First-principles data

adsorbate-free Cu(111), one impact of a neutral 25 eV Xe atom, θ = 0° from the surface normal, impact parameters b1 = 0.71 Å and b2 = 1.90 Å (both top-layer Cu), T_slab = 0 K, depth = 0 at the topmost host atom, negative above / r²SCAN molecular dynamics (remark: one trajectory, not a mean) / depth of the incident particle at 1.3 fs: -4.32 Å / depth of the incident particle at 11.6 fs: -3.70 Å / depth of the incident particle at 22.3 fs: -3.05 Å / depth of the incident particle at 33 fs: -2.40 Å / depth of the incident particle at 44.2 fs: -1.75 Å / depth of the incident particle at 51.9 fs: -1.38 Å